Simulation summary

MgO in Fm-3m, F on O's site next to Sc on Mg's site, in its lowest form at each charge | HSE (remark: the spin is unsure; the supercell may bias an open shell's anisotropy; not checked against measurements) | P<sub>min</sub> (q = 0), lowest principal value of the elastic dipole tensor P<sub>ij</sub> (P > 0 for expansion): 9.4 eV | median of the three elastic dipole tensor eigenvalues for the defect with charge 0 (positive when the crystal tends to expand): 12.1 eV | largest eigenvalue of the defect force-dipole tensor at charge 0 (positive when the defect expands the lattice): 19.9 eV
the reaction Rh(acac)(cod)* → Rh(cyclo[CCH2CH2CHCHCH2CH2CH])(acac)* + H* on Rh(211) precovered with 7.9 NH per nm², 1.78 nm² cell, acac: acetylacetonate, cod: 1,5-cyclooctadiene | harmonic transition-state theory on rev-vdW-DF2 (remark: this method missed its lab check on clean surfaces' barriers; the surface itself rearranges; the layer rearranges into a higher form than its reference, and a lower one may exist; may be too fast, as any rise to the separated fragments isn't counted) | log10(k<sub>f</sub>/s⁻¹) at 200 °C: 0.6 | log10(k<sub>f</sub>/s⁻¹) at 300 °C: 2.7 | log10(k<sub>f</sub>/s⁻¹) at 400 °C: 4.2
gas-phase protolysis Pt(MeCp)(CH3)3 + HBr → Pt(CH<sub>3</sub>)<sub>3</sub>Br + MeCpH, MeCpH: 1-methylcyclopentadiene | PBE0-D3(BJ)//ωB97X-D3(BJ) (remark: the same calculation in ωB97M-V missed its lab check on transition metals' reaction enthalpies) | heat of reaction ΔH at 298 K: 21.4 kJ mol⁻¹
amorphous phase of In-Ga-Zn-O with 2:1:1 cation stoichiometry, In atom (neighbours O at 2.06, 2.09, 2.14, 2.16 and 2.40 Å; nearest metal Zn at 3.26 Å; 3.02 Å from the defect) at interstitial H (charge +1; as a hydroxyl; nearest metals Zn at 2.6 Å, In at 2.7 Å, In at 3.0 Å, In at 3.0 Å and In at 3.0 Å) | HSE06 on r2SCAN geometries (remark: such values missed their lab check, which had only other elements; a learned potential made the glass; includes a lasting rearrangement of the glass) | C_Q(¹¹⁵In): 179 MHz | quadrupolar asymmetry parameter η<sub>Q</sub>: 0.36
Al(CH3)3 adsorbed on Al/Ir-terminated IrAl(110) precovered with 7.8 Cl per nm², 1.02 nm² cell | RPBE//rev-vdW-DF2 (remark: the same calculation in rev-vdW-DF2 missed its lab check on clean surfaces; the layer rearranges into a higher form than its reference, and a lower one may exist; it may split as it lands; a bond is so stretched that an adsorbate may be little more than its pieces; an adsorbed state may be short-lived; it binds differently on the clean surface) | change in adsorption energy relative to the clean surface (positive = weaker binding): 1.14 eV
ZrO<sub>2</sub>:(Sr,Mo) in the polar Pca2₁ phase, on 6.25% and 6.25% of cation sites respectively, zero stress, single Zr<sub>28</sub>Sr<sub>2</sub>Mo<sub>2</sub>O<sub>64</sub> SQS, homogeneous polarization switching via Pbcm, O ions crossing the cation planes | GGA-PBEsol (remark: not checked against measurements) | ΔE<sub>sw</sub> (switching barrier): 111.4 meV per formula unit | energy difference between the reversed and initial states at fixed dopant positions: 2.8 meV per formula unit | spontaneous polarisation along c, taken as half the switched charge: 68.5 μC cm⁻²
a shorted capacitor of tetragonal (P4mm) PbZr0.5Ti0.5O3 (001) between TiC(001) electrodes, 16 cation planes thick, ending in (Zr,Ti)O2 below and PbO above, ordered alloy, rock-salt TiC strained to fit the film, abrupt single-domain model | r2SCAN+rVV10 (remark: not checked against measurements; the electrode is strained by up to 7.7%) | areal energy difference ΔE/A (polarised up minus polarised down): 0.39 J/m^2
MgZnO<sub>2</sub> (Pmc21) with Ce replacing 6.25% of the Mg atoms, i.e. 1.3×10²¹ Ce atoms per cm³, ordered alloy, periodically repeated neutral dopants, lattice constants fixed at the undoped r2SCAN values, no SOC | TASK on r2SCAN geometries (remark: not checked against measurements) | mean energy of the third-lowest majority-spin Ce f level in the conduction band (above the valence band edge): 5.14 eV | bottom of the third-lowest majority-spin Ce f level in the conduction band (above the valence band edge): 4.97 eV | top of the third-lowest majority-spin Ce f level in the conduction band (above the valence band edge): 5.30 eV | filling of the third-lowest majority-spin Ce f level in the conduction band: 0.0 % | share on Ce of the third-lowest majority-spin Ce f level in the conduction band: 91 %
amorphous In-Ga-O with In:Ga = 1:5, O atom (bonded to 1 In and 2 Ga; 3.05 Å from the defect) at interstitial H (charge -1; as H on metal; nearest metals Ga at 1.5 Å, Ga at 3.0 Å, Ga at 3.0 Å, Ga at 3.2 Å and Ga at 3.3 Å) | r²SCAN (remark: not checked against measurements; a learned potential made the glass; usually not the lowest form at this charge; without the cell's charged background, about 0.2 eV higher per unit of positive charge; with the core hole its sign may differ) | initial-state contribution to the O 1s binding energy shift from the average over O atoms in the defect-free film: 0.20 eV | ΔE<sub>B</sub>(O 1s, initial state) with respect to the same site in the defect-free cell: -0.05 eV
CaF2 in Fm-3m, Zn migration by the interstitial mechanism, path: the lowest for long-range travel, charge +2 | r²SCAN (remark: not checked against measurements) | migration barrier: 2.07 eV
Ge4Se3S in P-1, Si on Ge's site, an ordered alloy, on the 2i site with 1 S + 2 Se neighbours at a mean 2.53 Å | DD-RSH-CAM | d<sub>NN</sub>(Si–S) at q = 0: 2.29 angstrom | silicon displacement from the lattice site in the 0 charge state: 0.09 angstrom
Ti5Si3 in P63/mcm, interstitial O next to a vacancy of Ti, vacancy on the 6g Ti site | GGA-PBEsol (remark: not checked against measurements; a lower pair with a displaced host atom isn't counted) | defect formation energy relative to the lowest-energy O site at the Ti-rich limit where a native defect becomes spontaneous: 4.03 eV | defect formation energy relative to the lowest-energy O site at the Si-rich limit where a native defect becomes spontaneous: 2.61 eV | relative formation energy of O (most stable site = 0) at chemical potentials midway between the two limits: 3.32 eV
clean α-Al<sub>2</sub>O<sub>3</sub>(0001) surface, band of the Si-O stretch of O bonded to three Al and Si (mixed with the symmetric Al-O stretch of O bonded to three Al and Si; one mode per cell) at the reacting site after the step SiMe2(NMe2)2 → SiMe2(NMe2)* + NMe2*, 1.4 nm² supercell | GGA-PBEsol (remark: not checked against measurements; other bonds also changed, which the equation doesn't show; the product may have lower forms; rough, from few k-points) | sum of the two in-plane components of the infrared intensity per cell: 29 km/mol
Ta(CH<sub>3</sub>OH)(CH<sub>3</sub>O)<sub>4</sub>(NH) adsorbed on (10-11)-oriented ε-TaN terminated by nitrogen atoms | r2SCAN+rVV10//rev-vdW-DF2 (remark: the same calculation in rev-vdW-DF2 missed its lab check; some starts fell apart, so it may be short-lived) | ΔE<sub>f</sub> (vs. Ta(s), CH<sub>4</sub>(g), H<sub>2</sub>O(g), NH<sub>3</sub>(g), H<sub>2</sub>(g)): -2.64 eV
α-quartz SiO2 in P3221, B on Si's site next to P on Si's site, net spin 1 μB at charge +1 and 0 μB at charge 0, in a metastable form at charge 0 | HSE (remark: such values missed their lab check) | PL FWHM (0 K, electron capture, initial charge +1): 0.71 eV
zb-Zn<sub>0.67</sub>Mg<sub>0.33</sub>O:La with La on 12.5% of cation sites and compensating cation vacancies on 6.25%, zero external stress, random alloy modelled by one Zn<sub>23</sub>Mg<sub>16</sub>La<sub>6</sub>O<sub>48</sub> SQS | DFT-LDA (remark: not checked against measurements) | a-axis lattice parameter: 4.568 angstrom